{"compound": "ZnRuLaSrBa2O8", "space_group": "Amm2", "method": "r2SCAN meta-GGA", "net moment [μB per atom]": 0.21}
{"compound": "SrSb2", "space_group": "P21/m", "system": "Zr substituting for Sr, 1 in 8", "method": "DFT (PBEsol)", "density of states within about 0.4 eV of the Fermi level [states/eV per atom]": 0.354}
{"compound": "ZnNaP", "space_group": "P63/mmc", "system": "substitutional Al on the Zn site (Al_{Zn}), 1 out of 8", "method": "r2SCAN meta-GGA", "remark": "doubtful: the moment doesn't fit the electron count, so bands are partly filled on this k-mesh", "net spin moment of the cell [μB]": 0.778, "largest spin moment on one atom [μB]": 0.100}
{"compound": "Nb4W3", "space_group": "Cm", "method": "PET-OMAD-S (machine-learned potential)", "shear modulus (Hill average) [GPa]": 60.82, "Young's modulus (Hill average) [GPa]": 165.7, "Poisson's ratio (Hill average)": 0.362, "longitudinal speed of sound in a polycrystal [km/s]": 4.635, "transverse speed of sound in a polycrystal [km/s]": 2.153, "elastic Debye temperature [K]": 282.5}
{"compound": "La2GeI2", "system": "Se substituting for I in a sheet, 1 in 14", "method": "HSE06 hybrid DFT", "remark": "doubtful", "work function [eV]": 4.98}
{"compound": "Zn6CdO7", "space_group": "Imm2", "system": "neutral vacancy on the O sublattice (V_{O}) (site 2 of 4), 28-atom simulation cell, with respect to the elemental phases", "method": "HSE06 hybrid DFT", "defect formation energy [eV]": 4.08}
{"compound": "Co2FeHf6N6", "space_group": "Fmmm", "method": "r2SCAN meta-GGA", "remark": "doubtful", "net moment [μB per atom]": 0.10}
{"compound": "Ir3Ta (0001)", "space_group": "R-3m", "system": "4.5 Å slab", "method": "HSE12s", "calculated band gap [eV]": 0.00}
{"compound": "InAlPSb", "space_group": "R3m", "system": "Mg substituting for In (next to 4 Sb), 1 in 8", "method": "DFT-LDA", "remark": "doubtful", "net spin moment of the cell [μB]": 0.000, "largest spin moment on one atom [μB]": 0.000}
{"compound": "Cd4AsSe2I", "space_group": "I-42m", "system": "(100) surface, 15.6 Å film", "method": "HSE06 hybrid DFT", "calculated smallest direct gap [eV]": 1.649}
{"compound": "Hf2Ni2Sn", "space_group": "P42/mnm", "system": "(101) surface, 9.7 Å film", "method": "HSE06 hybrid DFT", "remark": "doubtful: it includes the strain energy of another functional's geometry", "surface energy [J/m²]": 1.80}
{"compound": "B1 lead monoselenide", "system": "substitutional Te on the Pb site (Te_{Pb}), 1 out of 16", "method": "r2SCAN meta-GGA", "lattice constant a [Å]": 6.171, "mean distance from the doped site to its 6 nearest neighbours [Å]": 3.092, "change in volume per atom [%]": -0.553}
{"compound": "MgNiSi", "space_group": "I4/mmm", "method": "HISS", "density of states within about 0.4 eV of the Fermi level [states/eV per atom]": 0.299}
{"compound": "Ag4Sn", "space_group": "I4/m", "method": "r²SCAN+D3(BJ)+SOC", "density of states within about 0.2 eV of the Fermi level [states/eV per atom]": 0.248}
{"compound": "W2VGeSi5 (010)", "space_group": "Fmm2", "system": "13.6 Å slab", "method": "r2SCAN meta-GGA", "surface energy [J/m²]": 2.48}
{"compound": "K2NaAg3C6N6", "space_group": "P-31m", "system": "neutral Ag interstitial, 54-atom cell", "method": "HLE17", "calculated widest gap near the Fermi level [eV]": 3.296, "calculated gap between filled and empty levels [eV]": 0.000}
{"compound": "copper diselenide (0001)", "space_group": "P63/mmc", "system": "9.7 Å slab", "method": "SCAN+rVV10", "density of states within about 0.2 eV of the Fermi level [states/eV per atom]": 0.919}
{"compound": "CuUGe (11-20)", "space_group": "P-6m2", "system": "10.2 Å slab", "method": "DFT (PBEsol)", "work function [eV]": 3.91}
{"compound": "BiAg4Sb", "space_group": "F-43m", "system": "substitutional Si on the Bi site (Si_{Bi}), 1 out of 4", "method": "DFT-LDA", "density of states within about 0.4 eV of the Fermi level [states/eV per atom]": 0.413}
{"compound": "Pb2Sn2Se2STe", "space_group": "Amm2", "method": "r²SCAN+rVV10+SOC", "energy of formation [eV per atom]": -0.46}
{"compound": "Fe3Mn3Ge2", "space_group": "P-6m2", "system": "neutral interstitial B atom (B_{i}), 24-atom simulation cell", "method": "r2SCAN meta-GGA", "largest shift of a host atom [Å]": 0.224}
{"compound": "Nb2ZrN3", "space_group": "R32", "system": "neutral vacancy on the Nb sublattice (V_{Nb}) (site 1 of 2), 48-atom simulation cell, with respect to the elemental phases", "method": "HSE06 hybrid DFT", "remark": "doubtful: it includes the strain energy of another functional's geometry", "defect formation energy [eV]": 3.92}
{"compound": "Mg2LaZn2", "space_group": "I4/mmm", "system": "(100) surface, 6.5 Å film", "method": "HSE06 hybrid DFT", "work function [eV]": 3.24}
{"compound": "calcium pyroniobate (110)", "space_group": "C2/m", "system": "10.9 Å slab", "method": "sX-LDA", "ionization potential [eV]": 7.96}